MACE-MPA-0 (machine-learned potential) predicts that NbMoCo6 (P4/mmm) has a lowest ω_opt(Γ) (< 0 if imaginary) of 105.9 1/cm.
HSE06 predicts that tetragonal lead zinc tin telluride (Pb2ZnSnTe4) (P4mm) has a V/N of 31.7 Å^3/atom.
r2SCAN gives tetragonal BrCs2HfI5 (I4mm) an a-axis length of 8.321 Å, a unit-cell parameter c of 11.57 Å, a density ρ of 4.805 g/cm^3 and an average nearest-neighbor distance of 3.081 Å.
HLE17 gives tetragonal AlAs2GaO8 (I-4m2) an effective mass of electrons of 0.30 m₀.
PET-OMat-S (machine-learned potential) predicts that orthorhombic Ir3Li3SiSn2Ti3 (Imm2) has a bulk elastic modulus of 145 GPa.
LDA gives hexagonal zirconium silver silicide (ZrAgSi) (P-6m2) a D(E) averaged from about 0.2 eV below to about 0.2 eV above EF of 0.522 states/eV per atom and an avg. Fermi velocity vF of 2.736 10⁵ m/s.
r2SCAN predicts that orthorhombic silver indium selenide (AgInSe) (Cmcm) (with the lattice vectors of KInSe) has a D(E) averaged from about 0.2 eV below to about 0.2 eV above EF of 0.177 states/eV per atom.
MACE-MPA-0+D3(BJ) (machine-learned potential) predicts that orthorhombic Bi2O5Si (Cmc2_1) has a V/N of 14.1 Å^3/atom.
PET-MAD-S 1.6 (machine-learned potential) predicts that Ti3Ge5As (C2) has a bulk elastic modulus of 100 GPa.
PET-MAD-S 1.6 (machine-learned potential) predicts that trigonal Al4As3In2N3 (P3m1) (remark: without LO-TO splitting) has a highest phonon wavenumber at q = 0 (without LO–TO splitting) of 745 1/cm.
PBEsol predicts that monoclinic Mg4O3S2Sr (Cm) has a Debye temperature from elastic constants of 362.0 K.
rev-vdW-DF2 predicts that 1T-HfSe2 (uniaxial strain ∥ [11-20]: -0.5%) (remark: without LO-TO splitting) has a highest phonon wavenumber at q = 0 (without LO–TO splitting) of 216 1/cm.
BEEF-vdW gives triclinic K2O8SSe (P1) an effective mass of electrons of 2.73 m₀.
r2SCAN predicts that ferroelectric LiNbO3 (R3c) (-2% biaxial strain parallel to (0001)) has a static dielectric constant ε0 of 31.7. As measured, unstrained LiNbO3 (R3c) has a static permittivity of 28 (single crystal, along polar axis).
PBEsol predicts that rhombohedral Al5As4Bi3In2 (R3m) (uniaxial strain ∥ [1-100]: +0.8%) has an elastic strain energy of 0.399 meV atom⁻¹ and a longitudinal stress in uniaxial tension (+) or compression (−) of 0.572 GPa.
PET-MAD-S 1.6+D3(BJ) (machine-learned potential) predicts that monoclinic Br2HfI4Ru (C2/m) (remark: doubtful: the cell and its end members may not have kept one structure) has a formation energy referenced to the P-31m phases of HfRuI6 and HfRuBr6 of -2.165 meV atom⁻¹.
LDA predicts that RuAl5 (P2/m) has a D(E) averaged from about 0.2 eV below to about 0.2 eV above EF of 0.406 states/eV per atom.
SevenNet-l3i5 (machine-learned potential) predicts that trigonal cesium iridium telluride (CsIrTe2) (P-3m1) has a bulk elastic modulus of 41 GPa.
HSE06+BSE gives tetragonal O5Sc2Sr3Te (P4/mmm) an index of refraction at 589 nm (excitons included) of 2.340.
rVV10 predicts that rhombohedral francium zinc antimonide (Fr4ZnSb2) (R-3m) has a lowest ω_opt(Γ) (< 0 if imaginary) of 18.77 1/cm.
rMS-RPBEl gives PdNi2In (P4/mmm) a ΔHf of -0.17 eV per atom.
HSE06 gives orthorhombic intermetallic Ta7Mo (Cmmm) (-0.8% biaxial strain parallel to (010)) a computed bandgap energy of 0.00 eV.
HSE06 gives tetragonal intermetallic MgAu2Sn (P4/mmm) a V/N of 19.3 Å^3/atom.
EAM (force field) predicts that FePd7 (Fm-3m) has a V/N of 14.4 Å^3/atom.